Simulation summary

orthorhombic TiTaNbMo$_{5}$ in Immm / SG4 (remark: doubtful: it includes the strain energy of another functional's geometry) / energy of mixing from TiTa2Mo5 and TiNb2Mo5 in the I4/mmm structure: 0.200 meV/atom